Calculated properties

According to DD-PBE0 on r2SCAN+rVV10 geometries, perovskite BaTiO₃ with 1 Al and 1 Nb both substituting for Ti per 8 formula units (space group Cm, lowest-energy configuration sampled, fully relaxed at zero pressure) (remark: not checked against measurements) has a calculated band gap of 3.4 eV.
According to DD-r2SCAN, H in an interstitial position next to Ta on the Hf site in m-HfO₂ (overall spin moment 0 μB when the defect charge is 0, 1 μB when it is -1) (remark: such values missed their lab check) has a relaxation energy in charge state 0, from the equilibrium geometry of charge state -1 of 0.95 eV, a Huang–Rhys S of the final charge state 0 after a vertical transition at the geometry of charge state -1 of 19, an effective mode energy in charge state 0, one-dimensional 0/-1 configuration coordinate of 42 meV, a relaxation energy in charge state -1, from the equilibrium geometry of charge state 0 of 0.91 eV, a Huang–Rhys S of the final charge state -1 after a vertical transition at the geometry of charge state 0 of 19 and an effective mode energy in charge state -1, one-dimensional 0/-1 configuration coordinate of 41 meV.